Calculated properties

compound	symmetry	method	result
NbMo4WCN5	Pm	r2SCAN	average nearest-neighbor distance around W (CN = 6) 2.164 Å; average nearest-neighbor distance around Mo (CN = 6) 2.191 Å
Zr2CrWTa4C8	P-1	r2SCAN	average nearest-neighbor distance around W (CN = 6) 2.227 Å
V3WO8	Immm	r2SCAN	average nearest-neighbor distance around W (CN = 6) 1.931 Å
V4Nb2MoWTe16	Amm2	rVV10	average nearest-neighbor distance around W (CN = 6) 2.773 Å